DFT results

compound	space group	case	theory	remark	result	experimental value
Pd4SiP	I41/amd	(110) surface, 4.0 Å film	DFT-PBEsol	-	work function 4.98 eV	-
ScY$_{2}$LaO$_{6}$	Cm, monoclinic	-	DFT-r2SCAN	-	volume 13.9 Å³ per atom	-
Ga$_{2}$In$_{4}$Te$_{3}$Se$_{3}$	Cm, monoclinic	As$_\text{Te}$ (next to 2 Ga and 1 In), 1 in every 9 substituted	r2SCAN+D4	-	substitution energy 1.04 eV	-
(100)-oriented ZnPdPtSc surface	I$\bar{4}$m2, tetragonal	t$_{film}$ = 6.1 Å	DFT-r2SCAN	-	density of states within about 0.2 eV of the Fermi level 0.605 states/eV per atom	-
Y3RhGa3Sn2	-	(10-10) film, about 12 Å thick (on the ordered crystal's own axes), with Si for the outermost Sn	optB86b-vdW	-	work function 3.32 eV	-
IrSb	P6$_{3}$/mmc, hexagonal	Cu$_\text{Ir}$, 1 in every 24 substituted	r2SCAN+SOC	doubtful: it includes the strain energy of another functional's geometry	substitution energy 0.08 eV	-
CaScS2	R-3m	Mg substituting for Ca, 1 in 7	MGGAC	-	density of states within about 0.4 eV of the Fermi level 0.411 states/eV per atom	-
Ru$_{4}$TaHf$_{3}$	P4/mmm, tetragonal	Mn$_\text{Hf}$ (site 2 of 2), 1 in every 12 substituted	DFT-r2SCAN	doubtful	substitution energy 0.48 eV	-
YLiCs$_{2}$I$_{6}$	Fm$\bar{3}$m, cubic	Y$_\text{Li}^{×}$, 40-atom supercell, referenced to the pure elements	DFT-PBEsol	doubtful	formation energy 1.65 eV	-
TiInTlF$_{6}$	Cm, monoclinic	V$_\text{F}^{×}$ (site 1 of 4), 36-atom supercell	DFT-r2SCAN	-	net spin moment of the cell 1 μB; largest spin moment on one atom 0.535 μB	-
Ni$_{5}$GeSi	P4/mmm, tetragonal	Sn$_\text{Ge}$, 1 in every 4 substituted	mBEEF	doubtful: it includes the strain energy of another functional's geometry	substitution energy 0.52 eV	-
(110)-oriented IrNaK$_{2}$H$_{6}$ surface	Fm$\bar{3}$m, cubic	t$_{film}$ = 8.5 Å	r2SCAN+SOC	-	surface energy 0.52 J/m²	-
Sn5HgSe6	C2/m	-	DFT-r2SCAN	-	density of states within about 0.4 eV of the Fermi level 0.264 states/eV per atom	-
BiPd$_{14}$Zr	P4/mmm, tetragonal	V$_\text{Pd}^{×}$ (site 4 of 5), 32-atom supercell	DFT-r2SCAN	-	mean outward shift of the defect site's first shell of neighbours -0.044 Å; largest shift of a host atom 0.105 Å	-
(010)-oriented GaCd$_{2}$CuS$_{4}$ surface	Cm, monoclinic	t$_{film}$ = 9.7 Å	r2SCAN+D3(BJ)-ATM	-	ionization energy 5.08 eV	-
AgZnPS4	I-4	-	DFT (LDA)	-	calculated band gap 2.15 eV	AgZnPS4 (phase not stated): band gap = 2.76 eV
YHBrI	P$\bar{6}$m2, hexagonal	La$_\text{Y}$ (site 2 of 2), 1 in every 8 substituted	r2SCAN+rVV10	doubtful: it includes the strain energy of another functional's geometry	substitution energy -0.19 eV	-
(010)-oriented HfTl$_{2}$Se$_{3}$ surface	P2$_{1}$/m, monoclinic	t$_{film}$ = 7.9 Å	DFT-r2SCAN	-	ionization energy 5.63 eV	-
Rh$_{2}$Ta	P6$_{3}$/mmc, hexagonal	V$_\text{Rh}^{×}$ (14-fold site), in the rhodium-rich limit, using a cell of 36 atoms	MACE-MPA-0 (machine-learned potential)	-	formation energy 2.68 eV	-
(100)-oriented ZnNiYSi$_{2}$ surface	I$\bar{4}$m2, tetragonal	t$_{film}$ = 5.9 Å	PBEsol+DMFT	-	largest lasting moment of a d shell in the paramagnet 0.075 μB; largest instantaneous moment of a d shell 0.980 μB; mass enhancement of the quasiparticles 1.099	-
CdPb$_{2}$O$_{2}$Cl$_{2}$	C2/m, monoclinic	ultrathin sheet, number of layers: 1	optB88-vdW	-	ionization energy 6.09 eV	-
Ag6SnSb	P4/mmm	Mg substituting for Sn, 1 in 4	DFT-HSE06	doubtful	density of states within about 0.4 eV of the Fermi level 0.261 states/eV per atom	-
BaSi2	P4332	In substituting for Si, 1 in 16	BLYP	doubtful: it includes the strain energy of another functional's geometry	substitution energy 0.05 eV	-
Cu2CdSiS4	Pmn21	Ag substituting for Cd, 1 in 4	DFT-r2SCAN	-	lattice constant a 7.592 Å; lattice constant b 6.429 Å; lattice constant c 6.242 Å; mean distance from the doped site to its 4 nearest neighbours 2.537 Å; change in volume per atom -0.359 %	-